DFT results

Calculations on hexagonal BN (boron nitride) in P63/mmc, No. 194 ((0001) biaxial strain, ε = +1%) with DFT (LDA) (remark: doubtful) yield a hole mass (harmonic mean over directions) of 1.101 m_e.
With DFT-PBE, we obtain for tetragonal PbSi7 in I-42m, No. 121 a volume of 22.4 Å³/atom.
Calculations on trigonal PbSi5C6 in P3m1, No. 156 with DFT-PBEsol yield a volume of 11.5 Å³/atom.
Calculations on InGaPSb in P3m1 (on the lattice of InGaAsSb) with DFT-PBE yield an elastic constant C44 of 22.75 GPa.